Calculated properties

At the HSE06 on r2SCAN geometries level, an O atom (bonded to 1 In and 2 Ga; 3.18 Å from the defect) at an O vacancy holding one H (charge +1; as H on metal; the missing O was bonded to 1 In, 1 Ga and 1 Zn; nearest metals Ga at 2.0 Å, In at 2.1 Å, Zn at 2.7 Å, In at 3.1 Å and Ga at 3.4 Å) in a-InGaZnO$_4$ (cooling rate 270 K/ps) (remark: such values missed their lab check; a learned potential made the glass) shows a ¹⁷O quadrupole coupling C_Q (eQV_zz/h) of 5.87 MHz.